DFT results

| compound | symmetry | functional | result |
|---|---|---|---|
| Ga5 Ni13 | C2/m | r2SCAN meta-GGA | first-neighbor distance r(Ni–Ga) 2.39 Å; minimum Ni–Ni interatomic distance 2.43 Å |
| Ca5Ge2Si | I4/mcm | r2SCAN meta-GGA | minimum Ge–Ge interatomic distance 2.55 Å; first-neighbor distance r(Ca–Ge) 3.02 Å; first-neighbor distance r(Ca–Si) 3.26 Å |
| Cl5 H4 K1 | I4_1/a | r2SCAN meta-GGA | first-neighbor distance r(H–Cl) 1.34 Å; first-neighbor distance r(K–Cl) 3.29 Å |
| Cs1 I2 | I4/mmm | r2SCAN+rVV10 | minimum I–I interatomic distance 2.89 Å; first-neighbor distance r(Cs–I) 3.80 Å |
| Hf2 Si4 W3 | P2_1/c | r2SCAN meta-GGA | minimum Si–Si interatomic distance 2.46 Å; first-neighbor distance r(W–Si) 2.47 Å; first-neighbor distance r(Hf–Si) 2.69 Å |
| Ca5 Pt3 | I4/mcm | r2SCAN meta-GGA | minimum Pt–Pt interatomic distance 2.70 Å; first-neighbor distance r(Ca–Pt) 2.93 Å |
| Co1 Ir2 Mn1 | I-4m2 | r2SCAN meta-GGA | first-neighbor distance r(Co–Ir) 2.62 Å; first-neighbor distance r(Mn–Ir) 2.62 Å |
| Fe3 Pd3 Pt2 | Pmmm | r2SCAN meta-GGA | first-neighbor distance r(Fe–Pt) 2.65 Å; first-neighbor distance r(Fe–Pd) 2.66 Å |